Formula	Case	Functional	Remark	Isotropic ¹⁴N hyperfine coupling a [MHz]	Axial ¹⁴N hyperfine coupling b (A∥ = a + 2b) [MHz]	Quadrupole coupling eQVzz/h of ¹⁴N [MHz]	Net spin on the atom (in its Voronoi cell) [electrons]
alpha-GaN	substitutional Pd impurity at the Ga site (PdGa), charge +1, spin 1, about C3v symmetry, nucleus: N with 1 Pd at 1.97 Å and 3 Ga at 2.00 Å, 1.97 Å from the atom with the most spin	DD-PBE0 on HSE06 geometries	-	1.18	-1.72	4.19	0.016
2H-AlN	substitutional O impurity at the N site adjacent to a substitutional Zr impurity at the Al site (ON–ZrAl), charge 0, spin 1, about Cs symmetry, nucleus: N with 4 Al at 1.91 to 1.93 Å and 1 Zr at 2.69 Å, 2.69 Å from the atom with the most spin	DD-PBE0 on HSE06 geometries	the ground state is unsure	7.78	-0.87	0.87	0.088